First-principles data

Formula; Space group; Theory; Result
AuSi; Cmcm; DFT-r2SCAN; ΔE_f 0.2 eV/atom
Ba2NiPdH6; Fm-3m; DFT-r2SCAN; calculated E_g 0.0 eV